Calculated properties

r²SCAN+rVV10 run on UTaO₅F in No. 2, orbitals: F O Ta U finished: computed E_g (freestanding monolayer) = 2.30 eV
r²SCAN+rVV10 run on Cs₂Na₆Pd in No. 164 finished: computed E_g (freestanding monolayer) = 0.00 eV
vdW-DF3-opt2 run on La2TeI2 in R-3m finished: computed E_g (freestanding monolayer) = 0.00 eV